Calculated properties

compound, space group, case, method, remark, sole stable charge state [e]
CdTe, -, zinc incorporated on the cadmium sublattice, r2SCAN+rVV10 with HSE06 band edges, -, 0.00
wurtzite CdSe, P6_3mc, strontium incorporated on the cadmium sublattice, r2SCAN+rVV10 with HSE06 band edges, a further charge may be stable, 0.00
InSb, -, niobium incorporated on the indium sublattice, HSE06 hybrid DFT, this method missed its lab check, 0.00
cristobalite-like GeSe2, I-42d, interstitial lithium, r2SCAN+rVV10 with HSE06 band edges, the carriers may be the host's own; a lower state may be missing; a further charge may be stable, 1
paraguanajuatite (Bi2Se3), -, erbium incorporated on the bismuth sublattice, r2SCAN+rVV10 with HSE06 band edges, this method missed its lab check, 0.00
wurtzite CdS, P63mc, interstitial Ar, DD-RSH-CAM, a lower state may be missing; this method missed its lab check, 0.00
tetragonal GaAlSb2, P-4m2, "yttrium incorporated on the gallium sublattice, alloy with an ordered atomic arrangement", DD-RSH-CAM, -, 0.00
triclinic Ge4SeS3, P-1, "vanadium incorporated on the germanium sublattice, chemically ordered alloy, 2i site, 3 S neighbors, mean bond length 2.44 Å", DD-RSH-CAM, this method missed its lab check, 0.00
ZnSe, -, calcium incorporated on the zinc sublattice, r2SCAN with HSE06 band edges, -, 0.00